First-principles data

We ran DFT (PBEsol) on the coincidence interface of Mo(110) with Ti(0001) (commensurate 15:14 supercell, rotated 0.4°, with Ti strained 1.4%/-0.6%) (remark: the same calculation in r2SCAN missed its lab check; an idealized interface; the partner has distorted; its electronic or magnetic state is unsure) and found that its work of adhesion is 5.12 J/m².